With r²SCAN, we obtain for Ag<sub>2</sub>Pd<sub>2</sub>Ca<sub>7</sub> [Imm2] an interband imaginary permittivity ε″ at 3 eV of 4.2 and an interband imaginary permittivity ε″ at 5 eV of 2.9.
With r²SCAN, we obtain for Ni<sub>5</sub>CaP<sub>3</sub> [Cmcm] an interband imaginary permittivity ε″ at 3 eV of 8.3 and an interband imaginary permittivity ε″ at 5 eV of 6.4.
With r²SCAN, we obtain for AlMnFe<sub>2</sub> [P4mm] an interband imaginary permittivity ε″ at 0.5 eV of 31, an interband imaginary permittivity ε″ at 0.75 eV of 50, an interband imaginary permittivity ε″ at 1 eV of 34, an interband imaginary permittivity ε″ at 1.25 eV of 28, an interband imaginary permittivity ε″ at 1.5 eV of 22 and an interband imaginary permittivity ε″ at 2 eV of 21.
With r²SCAN, we obtain for In<sub>4</sub>ZnSr<sub>5</sub> [P4/mmm] an interband imaginary permittivity ε″ at 3 eV of 5.4 and an interband imaginary permittivity ε″ at 5 eV of 4.3.
Calculations on ZnPdNiSc [F-43m] with r²SCAN yield an interband imaginary permittivity ε″ at 3 eV of 8.9 and an interband imaginary permittivity ε″ at 5 eV of 7.8.
Calculations on GaAg<sub>4</sub>Mg<sub>3</sub> [R-3m] with r²SCAN yield an interband imaginary permittivity ε″ at 0.5 eV of 52, an interband imaginary permittivity ε″ at 0.75 eV of 25, an interband imaginary permittivity ε″ at 1 eV of 16, an interband imaginary permittivity ε″ at 1.25 eV of 9.7, an interband imaginary permittivity ε″ at 1.5 eV of 12 and an interband imaginary permittivity ε″ at 2 eV of 21.
With r²SCAN, we obtain for Pd<sub>6</sub>NiTa<sub>2</sub> [P4<sub>2</sub>/mnm] an interband imaginary permittivity ε″ at 0.5 eV of 63, an interband imaginary permittivity ε″ at 0.75 eV of 45, an interband imaginary permittivity ε″ at 1 eV of 41, an interband imaginary permittivity ε″ at 1.25 eV of 29, an interband imaginary permittivity ε″ at 1.5 eV of 31 and an interband imaginary permittivity ε″ at 2 eV of 27.
Calculations on EuMgCdAs2 [P3m1] with r²SCAN yield an interband imaginary permittivity ε″ at 0.5 eV of 7.8, an interband imaginary permittivity ε″ at 0.75 eV of 5.2, an interband imaginary permittivity ε″ at 1 eV of 4.5, an interband imaginary permittivity ε″ at 1.25 eV of 3.3, an interband imaginary permittivity ε″ at 1.5 eV of 3.1 and an interband imaginary permittivity ε″ at 2 eV of 2.9.
Calculations on ZnCuNb<sub>2</sub> [P4/mmm] with r²SCAN yield an interband imaginary permittivity ε″ at 3 eV of 19 and an interband imaginary permittivity ε″ at 5 eV of 6.5.
Calculations on RuCrNb<sub>6</sub> [I4/mmm] with r²SCAN yield an interband imaginary permittivity ε″ at 0.5 eV of 80, an interband imaginary permittivity ε″ at 0.75 eV of 55, an interband imaginary permittivity ε″ at 1 eV of 53, an interband imaginary permittivity ε″ at 1.25 eV of 41, an interband imaginary permittivity ε″ at 1.5 eV of 33 and an interband imaginary permittivity ε″ at 2 eV of 29.
With r²SCAN, we obtain for Ir<sub>3</sub>Co<sub>3</sub>Mo<sub>2</sub> [P-6m2] an interband imaginary permittivity ε″ at 3 eV of 31 and an interband imaginary permittivity ε″ at 5 eV of 10.
Calculations on Ce2AmO6 [P-3m1] with r²SCAN yield an interband imaginary permittivity ε″ at 0.5 eV of 0.32, an interband imaginary permittivity ε″ at 0.75 eV of 0.03, an interband imaginary permittivity ε″ at 1 eV of 0.77, an interband imaginary permittivity ε″ at 1.25 eV of 3.0, an interband imaginary permittivity ε″ at 1.5 eV of 4.0 and an interband imaginary permittivity ε″ at 2 eV of 2.0.
Calculations on La2Pd6Si [P-3m1] with r²SCAN yield an interband imaginary permittivity ε″ at 3 eV of 14 and an interband imaginary permittivity ε″ at 5 eV of 8.3.
With r²SCAN, we obtain for Sn<sub>2</sub>Ni<sub>3</sub>Se<sub>2</sub> [R-3m] an interband imaginary permittivity ε″ at 3 eV of 17 and an interband imaginary permittivity ε″ at 5 eV of 12.
Calculations on Al<sub>11</sub>Y<sub>3</sub> [Immm] with r²SCAN yield an interband imaginary permittivity ε″ at 3 eV of 19 and an interband imaginary permittivity ε″ at 5 eV of 5.5.
With r2SCAN+rVV10, we obtain for BiCa<sub>3</sub>Te<sub>4</sub> [I4/mmm] an interband imaginary permittivity ε″ at 0.5 eV of 0.25, an interband imaginary permittivity ε″ at 0.75 eV of 0.20, an interband imaginary permittivity ε″ at 1 eV of 0.14, an interband imaginary permittivity ε″ at 1.25 eV of 0.12, an interband imaginary permittivity ε″ at 1.5 eV of 0.09 and an interband imaginary permittivity ε″ at 2 eV of 0.07.